Calculated properties

[SevenNet-0 (machine-learned potential)] MnRh₂Sb (I4/mmm) (remark: doubtful: it relaxed to a cell whose proportions differ from the given one's by over 8%): bulk modulus B_0 = 166 GPa